Compound, Space group, Theory, Remark, Largest site-resolved magnetic moment [μ_B], Saturation magnetic polarisation J_s [T]
triclinic GdCu₁₁AlNb₃O₁₆, "P1, No. 1", r2SCAN, the magnetic order is undecided, 6.85, 0.20